As1 B1 O3 (P-3) by r2SCAN+rVV10 -> average volume per atom 13.9 Å³ per atom
Os1 Pt7 Ru8 Sc15 V1 (R3m), (10-11) surface by r²SCAN -> surface energy σ 2.06 J/m^2
N6 Pb2 Sr7 Ta2 (C2) by r2SCANh -> computed E<sub>g</sub> (direct) 0.95 eV, computed fundamental gap including spin–orbit effects 0.76 eV, D<sub>calc</sub> 6.09 g/cm^3, E<sub>compound</sub> − E<sub>competing</sub> phases 51 meV atom⁻¹
SrMgO2 (P4/mmm) by r2SCAN+U -> D<sub>calc</sub> 4.28 g/cm^3
Ca1 O2 Rb2 (Ibam) by r²SCAN -> average volume per atom 22.1 Å³ per atom
Ca2 Ge2 S3 Sr2 (R-3m) by r2SCAN+rVV10 -> ΔH<sub>f</sub> -1.83 eV/atom
CsMg4B3N6 (Immm) by r²SCAN -> ΔH<sub>f</sub> -0.98 eV/atom
Hf2Pd2In (P42/mnm), no spin by r²SCAN -> D<sub>calc</sub> 12.05 g/cm^3, cohesive energy per atom 5.35 eV/atom, DOS at E<sub>F</sub> 0.512 per eV per atom
Al2 As4 Be1 Ge1 (I-42m) by DD-r2SCANH with spin-orbit coupling -> excess of the smallest direct bandgap over the fundamental bandgap at the DD-r2SCANH level 0.41 eV
Ac1 Lu1 S3 (Pnma) by r2SCAN+rVV10 -> ΔH<sub>f</sub> -2.50 eV/atom
Dy1 Ga1 Ge2 Ru2 Tm2 (Cmcm) by r²SCAN -> ΔH<sub>f</sub> -0.76 eV/atom
As1 Ga1 Sc2 (Cmcm), (101) surface by r²SCAN -> surface energy σ 1.00 J/m^2
Sn2TeI2 (R-3m) by rev-vdW-DF2 -> D<sub>calc</sub> 5.49 g/cm^3, E<sub>compound</sub> − E<sub>competing</sub> phases 12 meV atom⁻¹
CuAl2O4H (R-3m) by r2SCAN+U -> D<sub>calc</sub> 4.32 g/cm^3
Eu3 Pt2 (R-3), (10-11) surface by RPBE -> adsorption energy of intact N<sub>2</sub> (RPBE) -0.35 eV
Cs1 In4 Mo6 Ti4 (P4/mmm) by GGA-PBEsol -> shear modulus 24 GPa, modulus of elasticity 64 GPa